Simulation summary

## monoclinic Ba2ClF7Zn2 in #11
HSE06 results
heat of formation: -3.1 eV atom⁻¹